- a-SiO2 (4.1 OH/nm²), reaction O-H* + LaCp3 → O-La(C5H5)2* + CpH (LaCp3 = tris(cyclopentadienyl)lanthanum), 10 Pa gas pressure, 1.45 nm² cell: transition-state theory on optB88-vdW//r2SCAN+rVV10 (remark: r2SCAN+rVV10 missed its lab check on sticking probabilities; one patch of a glass that a learned potential made; the slab has a lower form) log10 of the site-normalised net rate (s⁻¹) at 150 °C, parallel reactions not considered 4.1, log10 of the site-normalised net rate (s⁻¹) at 250 °C, parallel reactions not considered 4.1, log10 of the site-normalised net rate (s⁻¹) at 350 °C, parallel reactions not considered 4.1, log10 of the site-normalised net rate (s⁻¹) at 450 °C, parallel reactions not considered 4.0
- amorphous Si3N4 with 4.3 NH2 and 4.3 NH per nm², reaction [C7H5O2]* + MoCl5 → Cl* + [C7H5O2]MoCl4 at a full inhibitor layer of benzoic acid (bound by PhCOOH + NH2* → C7H5O2* + NH3; 4.3 per nm²), less one molecule per cell,, 1.16 nm² cell, gas at 10 Pa: transition-state theory on r2SCAN+rVV10 (remark: not checked against measurements; its edge-sharing tetrahedra may be unusually reactive; one patch of a glass that a learned potential made; the slab has a lower form; with estimated vibrations) log10 of the site-normalised net rate (s⁻¹) at 250 °C, parallel reactions not considered -17.5, log10 of the site-normalised net rate (s⁻¹) at 400 °C, parallel reactions not considered -14.1, log10 of the site-normalised net rate (s⁻¹) at 550 °C, parallel reactions not considered -11.8